Formula & Space group & System & Method & Remark & Result \\
\hline
amorphous Ga-Zn oxide (Ga:Zn = 1:5) & - & Ga atom (with a share of the trapped electrons; neighbours O at 1.90, 1.93 and 1.97 Å; nearest metal Zn at 2.41 Å; 2.93 Å from the defect) at an O vacancy holding one H (charge -1; as H on metal; the missing O was bonded to 1 Ga and 2 Zn; nearest metals Zn at 1.8 Å, Zn at 2.1 Å, Zn at 2.7 Å, Zn at 2.7 Å and Ga at 2.9 Å) & LAK on r²SCAN geometries & such values missed their lab check; a learned potential made the glass; metals trap two of the electrons, and in HSE06 such forms are almost never as stable as charge +1 & ⁷¹Ga QCC (C_Q) 36.4 MHz; EFG tensor asymmetry 0.53 \\
nickeline (NiAs) & P6₃/mmc & r2SCAN structure & LAK & the lattice has imaginary phonons at 295 K in one or more functionals & a-axis ρ₀λ figure of merit in the constant-mean-free-path approximation 9.43 ×10⁻¹⁶ Ω m²; product of bulk resistivity and electron mean free path for current along c, with constant mean free path 8.02 ×10⁻¹⁶ Ω m²; product of bulk resistivity and electron mean free path ρ0λ (constant λ, conductivity averaged over directions) 8.91 ×10⁻¹⁶ Ω m² \\
an isolated pair of neutral Ar and Ag atoms & - & lowest electronic state found & scalar-relativistic r²SCAN & - & HOMO energy at 2 Å -3.93 eV; HOMO energy at 2.2 Å -4.09 eV; HOMO energy at 2.4 Å -4.26 eV; HOMO energy at 2.6 Å -4.43 eV; HOMO energy at 2.8 Å -4.57 eV; HOMO energy at 3 Å -4.68 eV \\
Cu₂O(100) with bridging OH at an areal density of 5.6/nm², standing in for copper's native oxide & - & bis(ethylcyclopentadienyl)ruthenium adsorbed on a full inhibitor layer of butanethiol (bound by BuSH + OH* → C4H9S* + H2O; 5.6 per nm²), less one molecule per cell,, 1.43 nm² cell, gas at 10 Pa & transition-state theory on HSE06-D3(BJ)//r²SCAN+rVV10 & not checked against measurements; with estimated vibrations & log10 of the equilibrium fractional coverage by the intact molecule at 250 °C, ignoring reactions -8.7 \\
aqueous cleavage of the Si-O bond of Si(OSi(OH)3)F2-OSi(OH)3 (a cluster model of SiO2) by F⁻ & - & 3 further explicit waters, etchant at 1 mol/L, associative path & LC-ωPBE-D3(BJ)/SMD//B3LYP-D4 & this method missed its lab check & complexation free energy at 25 °C (reactant complex minus separated reactants) -4.4 kJ mol⁻¹; ΔG of TS1 for Si-F bond formation at 25 °C with respect to the separate reactants 10.4 kJ mol⁻¹; relative Gibbs energy of intermediate 1 (adduct, 25 °C, separated reactants = 0) -8.3 kJ mol⁻¹; Gibbs free energy change ΔG on going from the separated reactants to the second TS (Si–O bond formation) at 25 °C 19.3 kJ mol⁻¹; Gibbs free energy change from the separated reactants to the second intermediate, an adduct, at 25 °C 10.7 kJ mol⁻¹; G(TS3, 2 H transfers) − ΣG(isolated reactants) at 25 °C 37.8 kJ mol⁻¹ \\
product complex of the gas-phase reaction HfCp2Cl2 + Si(OH)2(OSiH3)2 → Hf(OSi(OH)(OSiH3)2)CpCl2 + CpH & - & singlet; second reactant: a molecular model of a geminal silanol; surface modeled: silica & PW6B95-D3(BJ)//ωB97X-D3(BJ) & not checked against measurements & ΔH_298 with respect to the isolated reactants -51.3 kJ mol⁻¹ \\
Si2CN4 & Aea2 & Al on Si's site & DFT-HSE06 & a lower state may be missing; a charge may not be stable; the host's gap may be too narrow; not checked against measurements & (+/0) level relative to the valence band maximum 0.00 eV; (+/0) level's depth below the conduction band minimum 5.81 eV \\
bare RuAl(110) & - & surface Ru atom (bonded to 6 Al and 4 Ru, and to O and Mo of the adsorbate; 0.1 Å below the adsorbate-free surface's top heavy atom) beside reacted MoO2Cl2 (split into Cl2MoO (on Al and Ru) and O (on Al and Ru)), coverage 1.00 per nm² & RPBE ΔSCF on r²SCAN+rVV10 geometries & its lab check passed, but had no case like this; its calibration, in a metal, may not carry over; other products may be lower & Fermi-referenced Ru 3d5/2 XPS binding energy calibrated to a single measured peak 279.51 eV \\